PBEsol+D3(BJ) gives a freestanding sheet of tin sesquiselenide [R3̄m] (number of layers: 2) a N(E) within ~0.2 eV of E_F of 0.367 states/eV per atom.
DFT (r2SCAN) gives a (110) slab of AuZnGe [F4̄3m] (4.3 Å thin film) (remark: doubtful) a N(E) within ~0.2 eV of E_F of 0.391 states/eV per atom.